According to r2SCAN, LuAuSb (space group P63/mmc) has a bulk modulus of 81 GPa.

At the r2SCAN level, NaPd3Si2 (space group Imm2) shows a bulk modulus of 115 GPa.

According to PBE, KNa2CuO2 (space group I4mm) has a bulk modulus of 38 GPa.

According to r2SCAN, V3Mo2B6 (space group Cmmm) has a bulk modulus of 305 GPa.

According to r2SCAN, Pt2NiGe (space group Fmmm) has a bulk modulus of 214 GPa.

At the r2SCAN level, SbAs (space group R3m) shows a bulk modulus of 37 GPa.

According to r2SCAN, Ni2Be9B (space group R3m) has a bulk modulus of 163 GPa.

At the r2SCAN+U level, kieserite-type MnSeO4·H2O shows a bulk modulus of 42 GPa.

At the r2SCAN level, MnNiCuIn (space group F-43m) shows a bulk modulus of 127 GPa.

According to r2SCAN+U, Co17VO24 (space group P-3m1) has a bulk modulus of 214 GPa.

At the r2SCAN level, Li3CaF5 (space group Cmcm) shows a bulk modulus of 67 GPa.

At the r2SCAN level, Cs2Sc2Sn3O10 (space group C2/m) shows a bulk modulus of 108 GPa.